crystal  symmetry  system  functional  remark  result
monoclinic Gd2CuPtAl8Ge4  C2/m, #12  -  r2SCAN  -  V/N 19.3 Å^3/atom
monoclinic CaMg5Se6  C2/m, #12  neutral magnesium vacancy defect (VMg) (site 3 of 3), 36-atom host supercell  PBEsol  doubtful: the moment doesn't fit the electron count, so bands are partly filled on this k-mesh  net magnetic moment of the simulation cell (spin only) 0.568 Bohr magnetons; highest spin moment of any atom 0.061 Bohr magnetons
cubic KRbReBr6  F-43m, #216  -  PBEsol  not the ground state; doubtful  average electron effective mass 1.10 m_0
rhombohedral Sc2GaAl2N5  R-3m, #166  neutral scandium-on-aluminum antisite (ScAl), 40-atom host supercell  r²SCAN+D3(BJ)  -  calculated largest Eg near the Fermi energy 1.507 eV; calculated HOMO-LUMO energy gap ΔEHL 1.507 eV
trigonal Ga2AlAs3  P3m1, #156  neutral aluminum-on-arsenic antisite (AlAs) (site 5 of 6), 36-atom host supercell  LDA  -  calculated HOMO-LUMO energy gap ΔEHL 0.000 eV
tetragonal Pt5Pd  P4/mmm, #123  -  r2SCAN  -  density of states N(E) averaged over approximately EF ± 0.4 eV 1.534 states/eV per atom
ScAg2Zn  Cmcm  (001) surface, 9.2 Å film  PET-OMat-S (machine-learned potential)  -  surface energy 0.99 J/m²
orthorhombic ScPoBr  Pmmn, #59  -  PET-MAD-S 1.6+D3(BJ) (machine-learned potential)  without LO-TO splitting  highest Γ-point phonon frequency 255 1/cm
trigonal CoSb2O6 (cobalt(II) antimonate)  P-31m, #162  (10-10) surface plane, slab thickness = 9.0 Å  PBEsol+SOC  not the ground state  total magnetic moment per atom 0.33 Bohr magnetons per atom
beta-RbCrCl3  C2/m  (110) surface, 12.0 Å film  GAM  not the ground state  total magnetic moment per atom 0.80 Bohr magnetons per atom
tetragonal Hf2NbGe  P4/mmm, #123  neutral germanium-on-hafnium antisite (GeHf), 32-atom host supercell  optB88-vdW  -  density of states N(E) averaged over approximately EF ± 0.4 eV 0.810 states/eV per atom
hexagonal La3AgSnSe7  P6_3, #173  -  M08-SO  -  calculated largest Eg near the Fermi energy 4.212 eV; calculated HOMO-LUMO energy gap ΔEHL 4.212 eV
monoclinic ZrWMoN2  Cc, #9  -  HSE06  doubtful: it includes the strain energy of another functional's geometry  enthalpy of formation -0.66 eV/atom
tetragonal Cu2ZnGeTe4  I-42m, #121  vanadium substituting for zinc, on 1 of 5 sublattice sites  r2SCAN  doubtful  energy of substitution 0.64 eV
wurtzite indium monoarsenide  P6_3mc, #186  aluminum substituting for indium (AlIn), dopant: Al, 25%  HSE06  -  cell length a 4.234 Å; c lattice constant 6.964 Å; average nearest-neighbor distance at the 4-coordinate dopant site 2.529 Å; ΔV_atom/V_atom -5.124 %
orthorhombic SrHN  Cmcm, #63  (100) surface plane, slab thickness = 12.9 Å  TM  -  valence band maximum below the vacuum level 2.22 eV
cubic LiWF6  Fm-3m, #225  sodium substituting for lithium (NaLi), on 1 of 4 sublattice sites  rev-vdW-DF2  doubtful: the average over energy may be far from the value at the Fermi level itself, and can even change the other way  density of states N(E) averaged over approximately EF ± 0.4 eV 1.017 states/eV per atom
tetragonal Y2Ru3CoSi4  P-4m2, #115  neutral ruthenium vacancy defect (VRu) (site 2 of 3), pure-element reservoirs, 30-atom supercell  r²SCAN+rVV10  -  E_form 2.51 eV
Fe5Ir  P4/mmm  -  SevenNet-l3i5 (machine-learned potential)  doubtful: it relaxed to a cell whose proportions differ from the given one's by over 8%  V/N 12.1 Å^3/atom
NiAs-type aluminium arsenide  P6_3/mmc, #194  sodium substituting for aluminum (NaAl), on 1 of 18 sublattice sites  HSE06  -  density of states N(E) averaged over approximately EF ± 0.4 eV 0.276 states/eV per atom
tetragonal CaPd4P2  P4_2/mnm, #136  (001) surface plane, slab thickness = 9.2 Å  r2SCAN  -  density of states N(E) averaged over approximately EF ± 0.2 eV 0.555 states/eV per atom
Zr2Nb2WC5  Cm  neutral C vacancy (site 2 of 5), 30-atom cell  TM  -  density of states N(E) averaged over approximately EF ± 0.4 eV 0.304 states/eV per atom
monoclinic GaAl6P3As4  C2/m, #12  beryllium substituting for aluminum (BeAl) (next to 5 As and 1 P), on 1 of 18 sublattice sites  PBEsol  -  density of states N(E) averaged over approximately EF ± 0.4 eV 0.387 states/eV per atom
La2Cu3MnGe4  P-4m2  neutral Mn-on-Ge antisite (site 1 of 3), 30-atom cell, from the pure elements  HSE06  doubtful: it includes the strain energy of another functional's geometry  E_form 0.67 eV